First-principles data

| Crystal | Case | Functional | Remark | E$_{vac}$ − E$_{CBM}$(bulk) at the surface with the higher vacuum level [eV] | χ (bulk CBM, lower-E$_{vac}$ side) [eV] |
|---|---|---|---|---|---|
| substrate-free Hf$_{0.5}$Zr$_{0.5}$O$_2$ film 5 cation layers thick, cut parallel to the (211) plane of the antipolar Pbca crystal | indexed on a 10.0 × 5.2 × 5.1 Å cell, Hf and Zr in alternate planes, in-plane lattice relaxed, with areas as cut, bare | r²SCAN+rVV10 | not checked against measurements; the k-mesh can miss a band edge | 3.05 | 2.99 |
| free-standing (101) slab of nonpolar orthorhombic (Pbcn) ZrO$_2$ with 5 cation layers | indexed on a 5.0 × 5.6 × 5.2 Å cell, bare | r²SCAN+rVV10 | not checked against measurements; the Pbcn crystal isn't quite a minimum; it may have no barrier to the lower form; only metastable; the k-mesh can miss a band edge | 1.53 | 1.16 |